DFT results

rock-salt zirconium(III) nitride [#225], Zr-site Fe, 1/16 substitution by r2SCAN+rVV10 -> substitutional energy 3.71 eV
Hf3 N1 Zn3 [#227], Zn-site Al (12-fold site), 1/12 substitution by OFR2 (remark: doubtful: it includes the strain energy of another functional's geometry) -> substitutional energy -0.33 eV
Mo2 Nb1 Ti1 [#123], Mo-site Ag, 1/16 substitution by DFT-PBEsol (remark: doubtful) -> substitutional energy 0.38 eV
Ge3 Ir4 La2 Zn1 [#115], Zn-site Hg, 1/4 substitution by N12 (remark: doubtful: it includes the strain energy of another functional's geometry) -> substitutional energy 1.36 eV